DFT results

When HfO2 (Pca2₁) (coherently strained (101) film, -3% biaxial, single ferroelectric domain, 1-axis long, 3-axis parallel to the fluorite-referenced polarization) is calculated with PBEsol (remark: not checked against measurements), the out-of-plane d33,f of a substrate-clamped film is -6.35 pm/V.
When wurtzite-structure AlN with 33.3% of its cation sites occupied by Y ((0001) film, ε_xx = ε_yy = +2%, single SQS cell (Al32Y16N48), single ferroelectric domain) is calculated with r²SCAN (remark: the same calculation in r2SCAN+rVV10 missed its lab check), the out-of-plane d33,f of a substrate-clamped film is 11.19 pm/V.
When anion-doped polar o-HfO2 with 3.12% of the anion sites occupied by N and 1.56% of the O sites vacant as charge compensation (Hf32O61N2 supercell, +2% biaxial strain in the (111) film plane, monodomain, long axis in direction 1 and fluorite-referenced polarization in direction 3) is calculated with PBEsol (remark: not checked against measurements), the out-of-plane d33,f of a substrate-clamped film is -0.44 pm/V.
We ran r²SCAN on polar orthorhombic (Pca21) Hf0.5Zr0.5O2 with Gd on 6.25% of the cation sites and compensating vacancies on 1.56% of the O sites ((001) film at +1% biaxial strain, one quasi-random Hf15Zr15Gd2O63 cell, single domain, axis 1 the long one and 3 along the polarization as counted from fluorite) (remark: not checked against measurements) and found that its out-of-plane d33,f of a substrate-clamped film is -4.59 pm/V.